Computed values

Task: estimate the r2SCAN+rVV10 result for HexSH adsorbed on amorphous HfO2 with 6.7 OH per nm² (molecularly adsorbed at 0.84 per nm²) (remark: one small patch, and a learned potential made the glass).
Answer: net Bader charge on the adsorbate 0.02 e and vacuum level shift on adsorption -0.09 eV

Q: What does rev-vdW-DF2//r2SCAN+rVV10 give for the reaction Hf(NMe2)4 → C8H23HfN4* + H* (by C-H scission; Hf(NMe2)4 = tetrakis(dimethylamido)hafnium) at a full inhibitor layer of methanethiol (bound by MeSH → CH3S* + ½ H2; 8.1 per nm²), less one molecule per cell, on bare W(110) (1.48 nm² cell) (remark: not checked against measurements; an unconfirmed saddle; the reference layer relaxed to a lower form)?
A: The transition-state energy (relative to the separated reactants) is 2.05 eV, the activation barrier (from the adsorbed state) is 2.72 eV and the shift of the transition-state energy by the inhibitor (inhibited less uninhibited surface, each at its best site) is 5.09 eV.

Task: estimate the LDA result for TiO2:Al (rutile, 2 Al_Ti + 1 V_O in 8 f.u.) (most stable configuration found, (001)-oriented film, -1% in-plane biaxial strain, Cm symmetry, axes of the ideal rutile cell, a ≤ b, monodomain, fixed strain, 0 K) (remark: the same calculation in r2SCAN+rVV10 missed its lab check; undoped rutile TiO2 comes out much too soft).
Answer: mean static permittivity 43.6, static permittivity normal to the film 64.5, static permittivity along a 33.1, static permittivity along b 33.1 and static permittivity along c 64.5

Q: What does rev-vdW-DF2 give for the Al-terminated Al3Ta(110) slab with Sb substituted at one Al site 5.3 Å below the surface (remark: this method missed its lab check on pure metals)?
A: The substitution energy (Sb taken from gaseous SbH3 minus 3/2 H2, Al returned to solid Al) is -0.04 eV.

Q: What does rev-vdW-DF2 give for solid In(iPr-guan)3 (2 formula units per primitive cell of the P-1 molecular crystal)?
A: The mean In-N bond length is 2.293 Å, the shortest intermolecular H-H contact is 2.22 Å, the shortest intermolecular C-H contact is 2.83 Å and the shortest intermolecular C-C contact is 3.55 Å.

Task: estimate the PBE0-D3(BJ)//ωB97X-D3(BJ) result for gaseous AlMeI2 (name: diiodo(methyl)aluminium).
Answer: vertical ionization energy 9.20 eV and adiabatic ionization energy 8.96 eV

Q: What does r²SCAN give for N-site Si at an IDB* on the (10-10) plane in gallium nitride (No. 186) (charge state -1) (remark: not checked against measurements)?
A: The segregation energy (on the site nearest the fault plane, negative if bound) is 0.254 eV and the segregation energy (on the lowest site near the fault, negative if bound) is -0.013 eV.

Q: What does B3LYP-D4/C-PCM give for the first transition state in the aqueous cleavage of the Si-O bond of SiH(OSiH3)2-OSiH3 (a cluster model of hydrogen silsesquioxane) by acid hydrolysis with H3O⁺ (3 further explicit waters, etchant at 1 mol/L, associative path; at this point: Si-O forms and H transfer)?
A: The Si-O distance (bond to the leaving group) is 1.631 Å, the magnitude of the imaginary frequency is 473 cm-1, the Si-O distance (forming bond) is 1.990 Å and the angle between the forming bond and the bond to the leaving group is 91 degrees.

Q: What does a mean-field microkinetic model on RPBE//rev-vdW-DF2 (worse than guessing on published processes) give for thermal ALD of IrSi on Si-terminated IrSi(011) (axes b < a < c) from IrCp(CO)2, then SiCl4, then H2 (doses: 10 Pa for 2 s then 100 Pa for 10 s then 100 Pa for 10 s, with 5 s purges) (remark: this model missed its lab check; growth from the precursor alone may be false; the precursor already loosens a ligand as it lands; the model has no sink for the precursor's carbon, so any that stays limits growth; unlimited, CVD-like growth from an endless supply of gas, off the film's composition, with solid C favoured; not yet steady)?
A: The net Ir growth per cycle (400 °C) is 0.70 atoms/nm² and the net Si growth per cycle (400 °C) is 0.00 atoms/nm².

Task: estimate the HSE06 on r2SCAN geometries result for amorphous Ga2O3 with one added Al atom (+1 charge state, average over supercells) (remark: not checked against measurements; a learned potential made the glass; charge or spin leaves the guest in some cells; an electronic state is unsure; a lower path may be missing).
Answer: barrier to migrate 10 Å from its lowest site 3.66 eV

Q: What does optB88-vdW//r2SCAN+rVV10 give for an inhibitor layer of benzoic acid (bound by PhCOOH + NH2* → C7H5O2* + NH3) on amorphous Si3N4 with 4.3 NH2 and 4.3 NH per nm² (1.16 nm² cell) (remark: r2SCAN+rVV10 missed its lab check on layers' densities and losses; one patch of a glass that a learned potential made; the slab has a lower form)?
A: The reaction energy per added molecule (from 0 to 0.9 per nm²) is -1.02 eV, the reaction energy per added molecule (from 0.9 to 1.7 per nm²) is -0.91 eV, the reaction energy per added molecule (from 1.7 to 2.6 per nm²) is -0.94 eV, the reaction energy per added molecule (from 2.6 to 3.4 per nm²) is -1.03 eV and the reaction energy per added molecule (from 3.4 to 4.3 per nm²) is -0.78 eV.

Task: estimate the HSE06 result for N on O's site next to Sn on Ga's site in InGaZnO4 (P2/m) (Ga and Zn ordered in rows, charge +1, spin 1/2, on the O site with 2 Ga and 2 Zn at a mean 2.03 Å, about C1 symmetry, nucleus: Ga with 4 O at 1.86 to 2.23 Å and 1 N at 1.92 Å, 1.92 Å from the atom with the most spin) (remark: the isotropic part lacks core polarization).
Answer: isotropic ⁶⁹Ga hyperfine coupling a -101 MHz and axial ⁶⁹Ga hyperfine coupling b (A∥ = a + 2b) -1.19 MHz